Calculated properties

Ga$_{5}$P$_{3}$Se$_{3}$ [Cc], temperature: 300, grain: 20; r²SCAN+rVV10; lattice thermal conductivity along the most conductive direction at 300 K (BTE, r2SCAN): 11.69 W m⁻¹ K⁻¹; directionally averaged lattice thermal conductivity κ$_{l}$ at 300 K for a monoisotopic composition (Peierls–Boltzmann equation, r2SCAN): 9.78 W m⁻¹ K⁻¹; four-phonon contribution to the total scattering rate of heat-carrying phonons at 300 K (BTE, r2SCAN): 11.7 %; r2SCAN BTE mean free path Λ$_{50}$ at 50% thermal conductivity accumulation at 300 K: 206.3 nm; a-axis lattice thermal conductivity at 300 K (r2SCAN, phonon BTE): 11.69 W m⁻¹ K⁻¹; phonon thermal conductivity along b at 300 K from r²SCAN Boltzmann transport calculations: 5.84 W m⁻¹ K⁻¹
InTe (indium(II) telluride) [P6$_{3}$/mmc]; r²SCAN+rVV10; lattice thermal conductivity along the most conductive direction at 300 K (BTE, r2SCAN): 7.73 W m⁻¹ K⁻¹